Computed values

Formula; Space group; Theory; CIELAB lightness L*; CIE 1976 a* coordinate; CIELAB b* (+ yellow, − blue); CIELAB chroma
HgAg2GeO4; #42; DFT-r2SCAN; 45; 1; -1; 1